First-principles data

| compound | space group | case | method | remark | result | measured |
|---|---|---|---|---|---|---|
| YGa6 | P4/nbm | - | r2SCAN | - | cell length a 5.932 Å; length of lattice vector c 7.504 Å | a = 5.947, c = 7.549 Å (Ga6Pu type) |
| Cd-doped wurtzite ZnO with Cd on 25% of cation sites | - | (0001) film, -1% epitaxial strain, one Zn36Cd12O48 SQS supercell | PBEsol | not checked against measurements | cell length a 3.287 Å; unit-cell dimension along the c axis 5.385 Å | - |
| Ti2CN | I41/amd | - | r2SCAN | - | cell length a 4.277 Å; length of lattice vector c 8.592 Å | - |
| rutile TiO2 | - | (001) film strained 25% of the way to the lattice of SnO2, space group I212121, the ideal rutile cell's axes a ≤ b | r²SCAN+rVV10 | not checked against measurements; its symmetry isn't settled | a-axis length 4.625 Å; b 4.625 Å; length of lattice vector c 2.936 Å; formula unit volume Vfu 31.39 Å3 | - |
| wurtzite-structure AlN containing 16.7 at.% zinc and 16.7 at.% titanium relative to total cations | - | (0001) film, +1% epitaxial strain, one Al32Zn8Ti8N48 SQS supercell | r²SCAN+rVV10 | not checked against measurements | cell length a 3.195 Å; unit-cell dimension along the c axis 4.986 Å | - |
| wurtzite Al0.67Sc0.33N with Y on 16.7% of the cation sites | - | stress-free, one quasi-random Al24Sc16Y8N48 cell | LDA | not checked against measurements | cell length a 3.392 Å; unit-cell dimension along the c axis 4.885 Å | - |
| wurtzite Al0.75Sc0.25N with In on 2.08% of the cation sites | - | stress-free, one quasi-random Al35Sc12InN48 cell | r²SCAN+rVV10 | not checked against measurements | cell length a 3.226 Å; unit-cell dimension along the c axis 5.024 Å | - |
| Sc-doped wurtzite AlN with Sc on 50% of cation sites | - | (0001) film, +1% epitaxial strain, one Al24Sc24N48 SQS supercell | r²SCAN+rVV10 | not checked against measurements | cell length a 3.418 Å; unit-cell dimension along the c axis 4.706 Å | - |